Q: What does r2SCAN give for VPt₃ (Pmmn, orthorhombic)?
A: The near-Fermi-level density of states (DOS, window half-width ≈ 0.4 eV) is 0.838 states/eV per atom.

Task: estimate the rev-vdW-DF2 result for a rhodium-for-yttrium substitution in A-type yttrium oxide (1 in every 12 substituted) (remark: doubtful: it includes the strain energy of another functional's geometry).
Answer: substitution energy 8.5 eV

Q: What does MS0 give for a MgCdZn₃Te₅(100) slab (Imm2, orthorhombic) (t_film = 6.6 Å) (remark: doubtful: it includes the strain energy of another functional's geometry)?
A: The surface energy σ is 0.3 J m⁻².

Task: estimate the BLYP result for Ti₃C (Immm, orthorhombic).
Answer: near-Fermi-level density of states (DOS, window half-width ≈ 0.2 eV) 1.001 states/eV per atom and Fermi-surface average of v_F 2.138 10⁵ m/s

Q: What does PBEsol give for ThFe₂Si₂ (I4/mmm, tetragonal)?
A: The theoretical VBM–CBM gap is 0.0 eV.

Task: estimate the LDA result for CoNiCu3 (Cm).
Answer: near-Fermi-level density of states (DOS, window half-width ≈ 0.4 eV) 0.904 states/eV per atom, spin polarization near the Fermi level -34.98 % and largest atomic spin magnetic moment 1.438 μ_B

Task: estimate the r2SCAN result for a Pt₂Zn₄AlSi(112̄0) slab (P6̄m2, hexagonal) (t_film = 10.4 Å).
Answer: near-Fermi-level density of states (DOS, window half-width ≈ 0.2 eV) 0.238 states/eV per atom

Q: What does HSE06 give for Ti₄AgC₃ (P6₃/mmc, hexagonal)?
A: The K_0 is 172 GPa.